crystal	symmetry	case	method	electronic density of states near the Fermi level (within about 0.4 eV) [states/eV per atom]
Sc2NO	R-3m	W substituting for Sc, 1 in 26	DFT (PBEsol)	0.259
InRh<sub>2</sub>Zr<sub>2</sub>	P4/mbm	neutral native In interstitial, 30-atom cell	DFT (r2SCAN)	0.602